Simulation summary

Crystal	Space group	Case	Method	Electronic density of states near the Fermi level (within about 0.2 eV) [states/eV per atom]	avg. Fermi velocity vF [10⁵ m/s]
AuPbBi	P3m1	-1% biaxial strain in the (0001) plane	HSE06	0.378	10.34